crystal & symmetry & system & method & remark & result \\
\hline
monoclinic Sr2N2I & C2/c, #15 & P replacing N, 1 in every 12 substituted & r2SCAN+D3(BJ) & - & substitution energy 0.16 eV \\
Si2Te3 & - & sheet & DFT (r2SCAN) & - & unit cell dimension a 6.799 Å; thickness between the outermost atoms 3.636 Å \\
monoclinic Ta2Pd4Au3 (001) surface & C2/m, #12 & 16.3 Å thick film & DFT-PBEsol & - & DOS near EF (about ±0.2 eV) 0.476 states/eV per atom \\
Ba2NiOsO6 & Fm-3m & N substituting for O, 1 in 24 & DFT (r2SCAN) & - & DOS near EF (about ±0.4 eV) 0.287 states/eV per atom; spin polarisation of the electronic states near the Fermi level 98.51 %; total magnetic moment per cell 15 μ_B; largest on-site spin moment 1.736 μ_B \\
tetragonal SrRuIrGa2 (100) surface & I-4m2, #119 & 6.4 Å thick film & r2SCAN+SOC & doubtful: it includes the strain energy of another functional's geometry & surface energy per unit area 1.58 J/m² \\
trigonal Sr3ScTa2O9 & P-3m1, #164 & neutral antisite Sc on the Sr sublattice (site 1 of 2), supercell size: 30 atoms & r2SCAN+SOC & - & DOS near EF (about ±0.4 eV) 0.327 states/eV per atom \\
pyrite-type SiN2 (110) surface & - & 7.9 Å thick film & hybrid DFT (HSE06) & - & conduction band minimum below the vacuum level 4.46 eV \\
NbWS4 & P2/m & - & DFT (LDA) & - & DOS near EF (about ±0.4 eV) 0.458 states/eV per atom \\